DFT results

Crystal & Symmetry & System & expt. & Method & Remark & Result \\
\hline
Bi1 K1 S1 Te1 & R3m, no. 160 & - & - & r2SCAN & - & lowest zone-centre optic mode frequency (negative when imaginary) 58.77 cm-1; average lattice thermal conductivity at 300 K 1.205 W/(m·K); κ$_{L}$ (⊥ c, 300 K) 1.383 W/(m·K); lattice thermal conductivity parallel to c (300 K) 0.849 W/(m·K); average κ$_{L}$ at 300 K (isotopically pure) 1.207 W/(m·K) \\
Fr1 Lu1 Te2 & P6$_{3}$/mmc, no. 194 & - & - & PBEsol & - & lowest zone-centre optic mode frequency (negative when imaginary) 25.68 cm-1; average high-frequency dielectric constant 7.315; static refractive index n(0) averaged over directions 2.705; linear birefringence (e-ray index minus o-ray index) -0.205 \\
Al4 As3 In2 P3 & P3m1, no. 156 & fixed Ga$_{2}$Al$_{4}$P$_{3}$As$_{3}$ cell & - & r2SCAN & - & lowest zone-centre optic mode frequency (negative when imaginary) 35.94 cm-1; average high-frequency dielectric constant 8.215; static refractive index n(0) averaged over directions 2.866; linear birefringence (e-ray index minus o-ray index) 0.100 \\
As1 Ba1 Ca1 In2 P1 & C2/m, no. 12 & - & - & MACE-MPA-0 (machine-learned potential) & - & lowest zone-centre optic mode frequency (negative when imaginary) 40.37 cm-1 \\
Cu1 Sr2 Zn1 & R3m, no. 160 & - & - & HSE06 & - & lowest zone-centre optic mode frequency (negative when imaginary) 64.58 cm-1 \\
Al2 As2 Ga3 P3 & Imm2, no. 44 & fixed In$_{3}$Al$_{2}$P$_{3}$As$_{2}$ cell & - & r2SCAN & - & lowest zone-centre optic mode frequency (negative when imaginary) 67.22 cm-1 \\
Pd1 S3 Si1 & C2/m, no. 12 & - & - & r2SCAN+rVV10 & - & lowest zone-centre optic mode frequency (negative when imaginary) 51.86 cm-1 \\
Pd1 Pt5 & Cmmm, no. 65 & strained +4.5% in shear between [001] and [100] & - & r2SCAN & - & lowest zone-centre optic mode frequency (negative when imaginary) 99.42 cm-1 \\
In1 Li1 S2 & P3m1, no. 156 & - & In1 Li1 S2 (Pna21): refractive index = 2.2344 (single crystal, at 650 nm, greatest principal value, as-grown) & PBEsol & - & lowest zone-centre optic mode frequency (negative when imaginary) 109.3 cm-1; average high-frequency dielectric constant 5.932; static refractive index n(0) averaged over directions 2.436; linear birefringence (e-ray index minus o-ray index) -0.361 \\
Cd1 Ga2 Sc3 & P4/mmm, no. 123 & - & - & r2SCAN & - & lowest zone-centre optic mode frequency (negative when imaginary) 91.07 cm-1 \\
Al3 Ni2 Y1 & P6/mmm, no. 191 & - & - & HSE06 & - & lowest zone-centre optic mode frequency (negative when imaginary) 133.7 cm-1 \\
Ag1 Na1 Se1 & Cmme, no. 67 & - & - & PET-MAD-S 1.6+D3(BJ) (machine-learned potential) & doubtful: it relaxed to a cell whose proportions differ from the given one's by over 8% & lowest zone-centre optic mode frequency (negative when imaginary) 19.89 cm-1 \\
Ba1 Se2 Te1 & Cc, no. 9 & - & - & PBEsol & - & lowest zone-centre optic mode frequency (negative when imaginary) 28.69 cm-1; average high-frequency dielectric constant 9.098; static refractive index n(0) averaged over directions 3.016 \\
Al1 Pd1 Sb1 & F-43m, no. 216 & fixed NiAlSb cell & - & SevenNet-l3i5 (machine-learned potential) & - & lowest zone-centre optic mode frequency (negative when imaginary) 225.4 cm-1 \\
Pt2 S3 Se3 Ti1 & P3m1, no. 156 & - & - & rVV10 & - & lowest zone-centre optic mode frequency (negative when imaginary) 26.85 cm-1 \\
B3 N2 P1 & C222, no. 21 & - & - & r2SCAN & - & lowest zone-centre optic mode frequency (negative when imaginary) 369.9 cm-1; average lattice thermal conductivity at 300 K 83.63 W/(m·K); average κ$_{L}$ at 300 K (isotopically pure) 88.58 W/(m·K) \\
CdZn3S3Se & R3m & +1.5% shear strain between [0001] and [11-20] & - & HSE06 & - & lowest zone-centre optic mode frequency (negative when imaginary) 43.42 cm-1 \\
α-V$_{2}$O$_{5}$ & - & (001) plane strained biaxially by -1% & unstrained V2O5 (Pmmn): electronic permittivity = 4, refractive index = 2.42 & r2SCAN & - & lowest zone-centre optic mode frequency (negative when imaginary) 66.17 cm-1; average high-frequency dielectric constant 4.890; static refractive index n(0) averaged over directions 2.211 \\
Ba2IrO4 & I4/mmm & -0.5% biaxial strain in the (110) plane & - & HSE06 & - & lowest zone-centre optic mode frequency (negative when imaginary) 94.61 cm-1 \\
LiC2O2 & C2/m & - & - & HSE06 & - & lowest zone-centre optic mode frequency (negative when imaginary) 89.00 cm-1 \\
Al5 In1 P6 & R3, no. 146 & fixed InGa$_{5}$P$_{6}$ cell & - & GFN1-xTB (tight binding) & - & lowest zone-centre optic mode frequency (negative when imaginary) 76.08 cm-1 \\
Ba1 Sb2 Sn1 Zn1 & Cmc2$_{1}$, no. 36 & at p = 2 GPa & - & r2SCAN & - & lowest zone-centre optic mode frequency (negative when imaginary) 46.62 cm-1 \\
Al1 Ba2 Cu3 & Cm, no. 8 & - & - & PBEsol & - & lowest zone-centre optic mode frequency (negative when imaginary) 55.15 cm-1 \\
C2 Cu1 Hf4 S1 & P-6m2, no. 187 & - & - & MACE-MPA-0 (machine-learned potential) & - & lowest zone-centre optic mode frequency (negative when imaginary) 42.46 cm-1 \\